Within DFT (r2SCAN), the La3Si (1 0 1) surface in Pnma is found to have a surface energy of 0.8 J/m2.
Within DFT (r2SCAN), RbAlO2 in Fd-3m is found to have an electronic permittivity by r2SCAN of 2.67.
xenotime-type LuPO4 was studied in PBEsol, at the ground state's structure, where its estimated depth of Ce³⁺'s 5d level below the conduction band equals 0.92 eV.
the Zr3Ge (1 1 1) surface in P42/n was studied in r2SCAN+rVV10, where its work function equals 3.9 eV.
Within DFT (r2SCAN), interstitial boron (B_i) in LaBa2O3 in Immm is found to have a binding energy of one added B atom of -1.75 eV, a volume that one added B atom takes up of 28.2 Å³ and a change of the cell's net moment with one B atom added of 0.00 μB.
the Ti4N (2 0 1) surface in Cmmm was studied in DFT (r2SCAN), where its adsorption energy of OH by r2SCAN equals -3.25 eV, its adsorption energy of Cl by r2SCAN equals -3.24 eV and its adsorption energy of Cl less that of OH by r2SCAN equals 0.005 eV.
BeCd3S4 in I-42m was studied in the study of doping limits (r2SCAN, against HSE06's band edges), where its n-type doping limit below the conduction-band bottom equals -0.34 eV.
A neutral vacancy on the sulfur sublattice (V_S) in MgAg2SiS4 in I-42m was studied in r2SCAN+rVV10, where its change of the net moment by a vacancy equals 0.00 μB.
Mn2Fe(CN)6 in P-31m was studied in DFT (r2SCAN), where its bulk modulus equals 72 GPa.
Within optB86b-vdW, NO2SbF6 in Cmmm is found to have a formation energy of -1.7 eV/atom.
Within DFT (r2SCAN), Ti48PS24 in P2/m (no spin) is found to have a formation energy of -1.2 eV/atom.
Within DFT (r2SCAN), In2SiS4 in C2/m is found to have a bulk modulus of 57 GPa.